H-decorated O vacancy near the Al2O3 interface on the In-terminated InAs(001) surface, 0.4 Å into the amorphous Al2O3 from interface 1, the upper cation-terminated (001) face of InAs against Al2O3 by HISS (remark: one site in one model; one charge is only metastable; includes a wider rearrangement of the stack; the same calculation in HSE06 missed its lab check) → ε(+1/0) − E_VBM, InAs 1.38 eV, ε(+1/-1) − E_VBM, InAs 1.33 eV